Relaxed structures from a DFT study of the reaction OMe* + H* → MeOH (ligand's removal by adsorbed hydrogen; following MeOH → OMe* + H*) on bare Al(111)

They can include metastable forms and reference structures, such as a clean host or a free molecule. Learned potentials proposed many of the starting structures, and made any amorphous part.

A slab (Al64CH4O), relaxed in r2SCAN+rVV10 with the first 32 atoms held:
70
Lattice="11.281 0 0 -5.6405 9.7696 0 0 0 22.5" pbc="T T F"
Al 0 1.628 6
Al 2.82 1.628 6
Al 5.641 1.628 6
Al 8.461 1.628 6
Al -1.41 4.071 6
Al 1.41 4.071 6
Al 4.23 4.071 6
Al 7.051 4.071 6
Al -2.82 6.513 6
Al 0 6.513 6
Al 2.82 6.513 6
Al 5.641 6.513 6
Al -4.23 8.956 6
Al -1.41 8.956 6
Al 1.41 8.956 6
Al 4.23 8.956 6
Al 1.41 0.814 8.303
Al 4.23 0.814 8.303
Al 7.051 0.814 8.303
Al 9.871 0.814 8.303
Al 0 3.257 8.303
Al 2.82 3.257 8.303
Al 5.64 3.257 8.303
Al 8.461 3.257 8.303
Al -1.41 5.699 8.303
Al 1.41 5.699 8.303
Al 4.23 5.699 8.303
Al 7.051 5.699 8.303
Al -2.82 8.141 8.303
Al 0 8.141 8.303
Al 2.82 8.141 8.303
Al 5.641 8.141 8.303
Al 5.633 0.002 10.601
Al -1.4 2.445 10.61
Al 7.039 2.448 10.598
Al 1.409 2.453 10.644
Al 4.218 2.452 10.615
Al -0.003 4.876 10.601
Al 2.835 4.881 10.591
Al 5.646 4.894 10.578
Al 8.448 4.889 10.564
Al -1.411 7.327 10.59
Al 1.413 7.323 10.598
Al 4.232 7.325 10.598
Al 7.047 7.322 10.589
Al -2.821 9.756 10.581
Al 2.815 9.766 10.592
Al 5.64 9.751 10.567
Al 0.003 1.538 12.867
Al 2.826 1.554 12.88
Al 5.624 1.648 12.929
Al 8.436 1.623 12.884
Al -1.482 4.112 12.868
Al 4.297 4.13 12.899
Al 7.059 4.086 12.921
Al 1.449 4.165 12.888
Al -2.823 6.518 12.917
Al -0.003 6.544 12.888
Al 2.836 6.531 12.927
Al 5.66 6.534 12.913
Al -4.231 8.934 12.925
Al -1.412 8.938 12.927
Al 4.23 8.95 12.926
Al 1.407 8.962 12.931
H 2.741 3.232 13.814
O 0.022 3.252 13.938
C 0.018 3.25 15.397
H 0.902 2.715 15.743
H -0.889 2.751 15.738
H 0.037 4.285 15.742

A slab (Al64CH4O), relaxed in r2SCAN+rVV10 with the first 32 atoms held:
70
Lattice="11.281 0 0 -5.6405 9.7696 0 0 0 22.5" pbc="T T F"
Al 0 1.628 6
Al 2.82 1.628 6
Al 5.641 1.628 6
Al 8.461 1.628 6
Al -1.41 4.071 6
Al 1.41 4.071 6
Al 4.23 4.071 6
Al 7.051 4.071 6
Al -2.82 6.513 6
Al 0 6.513 6
Al 2.82 6.513 6
Al 5.641 6.513 6
Al -4.23 8.956 6
Al -1.41 8.956 6
Al 1.41 8.956 6
Al 4.23 8.956 6
Al 1.41 0.814 8.303
Al 4.23 0.814 8.303
Al 7.051 0.814 8.303
Al 9.871 0.814 8.303
Al 0 3.257 8.303
Al 2.82 3.257 8.303
Al 5.64 3.257 8.303
Al 8.461 3.257 8.303
Al -1.41 5.699 8.303
Al 1.41 5.699 8.303
Al 4.23 5.699 8.303
Al 7.051 5.699 8.303
Al -2.82 8.141 8.303
Al 0 8.141 8.303
Al 2.82 8.141 8.303
Al 5.641 8.141 8.303
Al 5.632 0.002 10.601
Al -1.4 2.444 10.61
Al 7.039 2.448 10.599
Al 1.409 2.453 10.644
Al 4.218 2.452 10.616
Al -0.002 4.876 10.602
Al 2.835 4.882 10.591
Al 5.647 4.894 10.577
Al 8.449 4.889 10.565
Al -1.411 7.327 10.591
Al 1.414 7.324 10.597
Al 4.233 7.324 10.598
Al 7.047 7.322 10.588
Al -2.821 9.756 10.58
Al 2.815 9.766 10.592
Al 5.639 9.75 10.566
Al 0 1.536 12.865
Al 2.823 1.556 12.881
Al 5.624 1.647 12.93
Al 8.435 1.622 12.884
Al -1.48 4.112 12.868
Al 4.302 4.128 12.899
Al 7.064 4.088 12.921
Al 1.453 4.162 12.889
Al -2.82 6.52 12.918
Al -0.002 6.544 12.888
Al 2.837 6.526 12.926
Al 5.662 6.533 12.913
Al -4.231 8.933 12.923
Al -1.412 8.94 12.928
Al 4.229 8.947 12.927
Al 1.408 8.959 12.931
H 2.738 3.23 13.818
O 0.018 3.253 13.938
C 0.009 3.252 15.395
H 0.887 2.709 15.745
H -0.903 2.761 15.733
H 0.036 4.286 15.741

A slab (Al64CH4O), relaxed in r2SCAN+rVV10 with the first 32 atoms held:
70
Lattice="11.281 0 0 -5.6405 9.7696 0 0 0 22.5" pbc="T T F"
Al 0 1.628 6
Al 2.82 1.628 6
Al 5.64 1.628 6
Al 8.461 1.628 6
Al -1.41 4.071 6
Al 1.41 4.071 6
Al 4.23 4.071 6
Al 7.051 4.071 6
Al -2.82 6.513 6
Al 0 6.513 6
Al 2.82 6.513 6
Al 5.64 6.513 6
Al -4.23 8.956 6
Al -1.41 8.956 6
Al 1.41 8.956 6
Al 4.23 8.956 6
Al 1.41 0.814 8.303
Al 4.23 0.814 8.303
Al 7.051 0.814 8.303
Al 9.871 0.814 8.303
Al 0 3.257 8.303
Al 2.82 3.257 8.303
Al 5.64 3.257 8.303
Al 8.461 3.257 8.303
Al -1.41 5.699 8.303
Al 1.41 5.699 8.303
Al 4.23 5.699 8.303
Al 7.051 5.699 8.303
Al -2.82 8.141 8.303
Al 0 8.141 8.303
Al 2.82 8.141 8.303
Al 5.64 8.141 8.303
Al 2.82 0.035 10.623
Al 8.461 0.009 10.584
Al 1.444 2.432 10.637
Al 4.197 2.432 10.637
Al -1.412 2.451 10.594
Al 7.053 2.451 10.594
Al -0.017 4.893 10.561
Al 2.82 4.875 10.607
Al 5.658 4.893 10.561
Al 8.461 4.882 10.588
Al -4.222 7.322 10.581
Al -1.418 7.322 10.581
Al 1.405 7.331 10.575
Al 4.235 7.33 10.574
Al 0.001 9.768 10.571
Al 5.64 9.767 10.571
Al 2.819 6.564 12.834
Al 0 1.608 12.867
Al 5.639 1.608 12.867
Al 8.46 1.625 12.915
Al -1.42 4.058 12.92
Al 1.334 4.106 12.858
Al 4.304 4.105 12.857
Al 7.057 4.057 12.918
Al -2.821 6.472 12.902
Al 0.004 6.499 12.907
Al 5.635 6.498 12.905
Al -4.26 8.887 12.859
Al -1.382 8.887 12.857
Al 1.407 8.954 12.902
Al 4.233 8.954 12.902
Al 2.82 1.446 13.392
O 2.82 3.446 13.967
H 2.821 1.015 14.953
C 2.82 3.722 15.404
H 2.824 4.804 15.544
H 1.925 3.277 15.836
H 3.708 3.269 15.838

A slab (Al64CH4O), relaxed in r2SCAN+rVV10 with the first 32 atoms held:
70
Lattice="11.281 0 0 -5.6405 9.7696 0 0 0 25" pbc="T T F"
Al 0 1.628 6
Al 2.82 1.628 6
Al 5.641 1.628 6
Al 8.461 1.628 6
Al -1.41 4.071 6
Al 1.41 4.071 6
Al 4.23 4.071 6
Al 7.051 4.071 6
Al -2.82 6.513 6
Al 0 6.513 6
Al 2.82 6.513 6
Al 5.641 6.513 6
Al -4.23 8.956 6
Al -1.41 8.956 6
Al 1.41 8.956 6
Al 4.23 8.956 6
Al 1.41 0.814 8.303
Al 4.23 0.814 8.303
Al 7.051 0.814 8.303
Al 9.871 0.814 8.303
Al 0 3.257 8.303
Al 2.82 3.257 8.303
Al 5.64 3.257 8.303
Al 8.461 3.257 8.303
Al -1.41 5.699 8.303
Al 1.41 5.699 8.303
Al 4.23 5.699 8.303
Al 7.051 5.699 8.303
Al -2.82 8.141 8.303
Al 0 8.141 8.303
Al 2.82 8.141 8.303
Al 5.641 8.141 8.303
Al 5.633 0.002 10.601
Al -1.4 2.444 10.61
Al 7.038 2.447 10.598
Al 1.41 2.453 10.644
Al 4.218 2.452 10.616
Al -0.002 4.876 10.601
Al 2.835 4.881 10.591
Al 5.647 4.894 10.577
Al 8.449 4.889 10.564
Al -1.411 7.327 10.591
Al 1.414 7.323 10.598
Al 4.232 7.325 10.598
Al 7.047 7.322 10.588
Al -2.821 9.756 10.58
Al 2.815 9.765 10.593
Al 5.639 9.751 10.567
Al 0 1.537 12.866
Al 2.824 1.556 12.881
Al 5.624 1.647 12.93
Al 8.434 1.622 12.883
Al -1.48 4.112 12.866
Al 4.302 4.128 12.899
Al 7.063 4.088 12.921
Al 1.453 4.162 12.889
Al -2.821 6.519 12.917
Al -0.002 6.543 12.888
Al 2.837 6.526 12.926
Al 5.662 6.534 12.913
Al -4.231 8.934 12.923
Al -1.412 8.94 12.928
Al 4.229 8.947 12.928
Al 1.408 8.958 12.931
H 2.737 3.227 13.818
O 0.02 3.25 13.937
C 0.011 3.247 15.396
H -0.897 2.746 15.733
H 0.894 2.712 15.745
H 0.027 4.281 15.742
